Within rev-vdW-DF2, the CN overlayer on ScSi(010) (mixed Sc/Si termination, c < a < b) (supercell area of 1.16 nm²) (remark: not checked against measurements; the surface itself rearranges; may be far too high, as forms that rebuild the surface were set aside) is found to have an adsorbate formation energy, averaged over all adsorbates at 8.6/nm², with respect to CH4(g), NH3(g) and H2(g) of 2.09 eV, an adsorbate formation energy, averaged over all adsorbates at 9.5/nm², with respect to CH4(g), NH3(g) and H2(g) of 2.22 eV and an adsorbate formation energy, averaged over all adsorbates at 10.3/nm², with respect to CH4(g), NH3(g) and H2(g) of 2.46 eV.
A Mg atom (bonded to 6 C, and to 3 Rh of the surface) of intact adsorbed MgCp2 on Rh(111) (clean surface) (surface coverage 1.01 nm⁻²) was studied in r²SCAN ΔSCF on r²SCAN+rVV10 geometries (remark: its lab check passed, but had no case like this; partly dissociated, with a bond stretched by over 18%; its calibration, in a metal, may not carry over; at best metastable, as a reacted form is lower), where its E_B(Mg 2p3/2) (E_F = 0, calibrated to one experimental line) equals 49.95 eV.
The H-In pair (H_i–In_Ga) in beta-Ga2O3 (charge +1, at a 6-fold site of Ga, C1 symmetry, local vibrational mode: the 3rd highest of 3, a bend or wag of H across its bond to O) was studied in r2SCAN (remark: may lie within the host's longitudinal optical band), where its harmonic vibrational frequency equals 839 cm-1, its harmonic vibrational frequency (80-site supercell, single k-point) equals 848 cm-1 and its ω_harm (¹⁶O→¹⁸O, one O at 1.00 Å from defect H) equals 834 cm-1.
HBr adsorbed on bare hexagonal La2O3(0001) (coverage 0.83 per nm², intact) was studied in r²SCAN+rVV10 (remark: at best metastable, as a reacted form is lower in r2SCAN+rVV10), where its adsorbate charge state from Bader charge analysis (net charge, electron gain negative) equals -0.01 e and its adsorption-induced vacuum level shift equals -0.22 eV.
Within r²SCAN ΔSCF on HSE06 geometries, an O atom (bonded to 3 Si at 1.76 to 1.86 Å; 2.6 Å from the defect's centre; 1.6 Å into the Si from the interface) at interstitial H (charge +1; 0.5 Å into the amorphous SiO2 from the interface) in a stack of SiO2 on (001) silicon under 1.5% in-plane biaxial compression (remark: atoms' shifts narrowly missed their lab check; one small model of the interface; includes a wider rearrangement of the stack; a final state kept from drawing electrons into an empty level; includes this model's interface dipole) is found to have an O 1s binding energy shift relative to the average inside the defect-free amorphous SiO2 of 0.57 eV.
A Pt interstitial (Pt_i) in diamond cubic Si (charge +1, spin 1/2, about C2h symmetry, nucleus: Si with 4 Si at 2.36 to 2.37 Å, 5.96 Å from the atom with the most spin, mean of 4 alike) was studied in PBEsol on HSE06 geometries (remark: probably depends on the cell's size; the isotropic part lacks core polarization), where its ²⁹Si isotropic hyperfine coupling constant equals -2.53 MHz and its ²⁹Si dipolar hyperfine coupling T (A∥ = a_iso + 2T) equals -1.70 MHz.
the aqueous In(OH)2(H2O)-AsH2 + OH⁻ reaction (In–As cleavage, InAs cluster model) (hydrolysis reaction, 3 additional explicit waters, etchant concentration 1 mol/L) was studied in DLPNO-CCSD(T)/CBS//B3LYP-D4 plus ωB97M-V/SMD solvation (remark: this method missed its lab check; no saddle was found, so a constrained structure stands in for it; includes the metal's uptake of water; the metal may hold too few waters), where its Gibbs energy of the first transition state relative to the separated reactants (In-As breaks, 25 °C) equals 72.7 kJ/mol.
gaseous Si(CF3) (name: (trifluoromethyl)silicon) was studied in r²SCAN-D4//ωB97X-D3(BJ) (remark: this method's mean absolute error is over its lab check's limit), where its adiabatic electron affinity E_ea equals 2.06 eV.